In2GaAlSe6 [R3], +0.75% uniaxial strain along [0001]
functional: PBEsol
energy relative to the unstrained cell: 0.327 meV/atom
uniaxial stress, positive in tension: 0.645 GPa

RuCoNi [Cm, no. 8], +1.2% biaxial strain in the (100) plane
functional: SevenNet-0 (machine-learned potential)
energy relative to the unstrained cell: 1.654 meV/atom
mean in-plane stress, positive in tension: 1.787 GPa

Ru3WO8 [R-3], +2.4% biaxial strain in the (0001) plane, other dimensions held
functional: PBEsol
remark: doubtful
energy relative to the unstrained cell: 22.09 meV/atom

10H-SiC [P3m1, no. 156], +2% uniaxial strain along [1-100]
functional: GFN1-xTB (tight binding)
energy relative to the unstrained cell: 4.870 meV/atom
uniaxial stress, positive in tension: 6.900 GPa

La4Y2O9 [C2/m, no. 12], +0.8% biaxial strain in the (001) plane
functional: PBE
energy relative to the unstrained cell: 0.472 meV/atom
mean in-plane stress, positive in tension: 0.640 GPa

BaTeSe [Fmmm, no. 69], -0.5% biaxial strain in the (010) plane
functional: PET-OMat-S (machine-learned potential)
energy relative to the unstrained cell: 0.448 meV/atom
mean in-plane stress, positive in tension: -0.393 GPa

HfTa3C2N2 [P3m1, no. 156], -1.6% uniaxial strain along [0001]
functional: SevenNet-l3i5 (machine-learned potential)
energy relative to the unstrained cell: 3.233 meV/atom
uniaxial stress, positive in tension: -5.411 GPa

Hg2STe [P-4m2, no. 115], +0.5% uniaxial strain along [001]
functional: Stillinger-Weber (force field)
energy relative to the unstrained cell: 0.074 meV/atom
uniaxial stress, positive in tension: 0.164 GPa

In5GaSe6, sheet, +1% biaxial strain in its plane
functional: PET-OMat-S+D3(BJ) (machine-learned potential)
energy relative to the unstrained cell: 1.452 meV/atom
mean in-plane stress, positive in tension: 0.661 N/m

LaYHf2O7 [Imma, no. 74], +0.5% biaxial strain in the (100) plane
functional: SevenNet-l3i5 (machine-learned potential)
energy relative to the unstrained cell: 0.651 meV/atom
mean in-plane stress, positive in tension: 1.529 GPa

SnGe2Si3N8 [C2, no. 5], +1% biaxial strain in the (001) plane
functional: PBEsol
energy relative to the unstrained cell: 2.719 meV/atom
mean in-plane stress, positive in tension: 4.101 GPa

AgLiTaNbO6 [R3], -1% uniaxial strain along [0001]
functional: PBE
energy relative to the unstrained cell: 0.691 meV/atom
uniaxial stress, positive in tension: -1.622 GPa

CdSnO3 [C2/m, no. 12], -1.2% uniaxial strain along [010]
functional: PBE
energy relative to the unstrained cell: 1.175 meV/atom
uniaxial stress, positive in tension: -2.055 GPa

CdSb [Pbca], +1.5% biaxial strain in the (001) plane
functional: PET-OMAD-S (machine-learned potential)
energy relative to the unstrained cell: 3.076 meV/atom
mean in-plane stress, positive in tension: 1.123 GPa

half-Heusler YNiBi, -3% biaxial strain in the (001) plane
functional: PBE
energy relative to the unstrained cell: 26.23 meV/atom
mean in-plane stress, positive in tension: -6.416 GPa

monoclinic WO3 [P2_1/c, no. 14], +5.4% shear strain between [100] and [010]
functional: PET-MAD-S 1.6 (machine-learned potential)
energy relative to the unstrained cell: 5.285 meV/atom
shear stress: 2.480 GPa